Q: What does GGA-PBE give for MoBeSi in P4/nmm, tetragonal?
A: The energy of formation is -0.15 eV/atom.

Task: estimate the r2SCAN+rVV10 result for CsZnAs in P-6m2, hexagonal.
Answer: energy of formation -0.58 eV/atom

Task: estimate the GGA-PBE result for PdO₂ in Pnnm, orthorhombic.
Answer: energy of formation -0.34 eV/atom

Q: What does r²SCAN give for LiCo₄GaSe₆ in P6₃, hexagonal?
A: The energy of formation is -0.53 eV/atom.

Q: What does HSE06+D3 give for Tl3LuO4 in P3m1?
A: The energy of formation is -1.50 eV/atom.

Task: estimate the r2SCAN+rVV10 result for CuCo₂InTe₄ in I-42m, tetragonal.
Answer: energy of formation -0.15 eV/atom

Task: estimate the GGA-PBE result for LiB4N4 in P-6m2.
Answer: energy of formation -0.96 eV/atom

Q: What does r2SCAN+U give for Li₂Mn₅O₁₁ in C2/m, monoclinic?
A: The energy of formation is -1.91 eV/atom.